First-principles data

MgYAg (P-62m), (10-10) surface, 6.5 Å film by DFT (PBEsol) -> specific surface energy 1.24 J/m^2
AlN, (11-20) surface slab, about 8 Å thick, with In for the outermost Al by DFT (PBEsol) -> calculated lowest direct bandgap 1.063 eV
alpha-cristobalite SiO2, Sb atom occupying a Si lattice site (SbSi), 25% Sb by PBE+D3 -> total spin moment per cell 1 Bohr magnetons, largest local magnetic moment (spin contribution) 0.179 Bohr magnetons
pyrite-type PdSb2, (0 0 1) slab, 12.9 Å film by DFT (PBEsol) -> density of states N(E) averaged over approximately E_F ± 0.2 eV 0.312 states/eV per atom
CoAg (P-6m2, hexagonal) by EAM (force field) -> shear modulus (VRH average) 45.85 GPa, isotropic Young's modulus in the Voigt–Reuss–Hill (VRH) scheme 124.3 GPa, elastic stiffness constant C11 225.9 GPa, elastic stiffness constant C12 130.1 GPa, elastic stiffness constant C13 95.93 GPa, elastic stiffness constant C33 202.2 GPa
ordered BiSbTe2.5Se0.5 (Pm, monoclinic) by PET-OMAD-S+D3(BJ) (machine-learned potential) -> average volume per atom 29.8 Å³ per atom
Zr4CdAlC2 (P-6m2, hexagonal), Zn atom occupying an Al lattice site (ZnAl), under -0.75% of biaxial strain in the (0001) plane, 1 in 4 by PET-OMAD-S (machine-learned potential) -> substitution energy 0.57 eV
CuAl3 (P4/mmm), (110) surface, 3.9 Å film by DFT (PBE) -> work function 4.43 eV
MgZnSnO4 (Imma, orthorhombic) by rigid-ion Morse (force field) -> θ_D from elastic constants 439.8 K
galena (PbS) (Fm-3m, cubic), (1 1 0) slab, 8.3 Å film by DFT (PBEsol) -> valence band maximum below the vacuum level 4.61 eV [experimental value: PbS (Fm-3m): ionisation energy 5 eV (photoemission threshold)]
Ga2S3 (Imm2, orthorhombic), (1 0 0) slab, 12.6 Å film by DFT (PBE) -> valence band maximum below the vacuum level 5.98 eV
In3Ga2P2As3 (R3m), (11-20) surface, 4.1 Å film by r2SCAN meta-GGA -> valence band maximum below the vacuum level 5.52 eV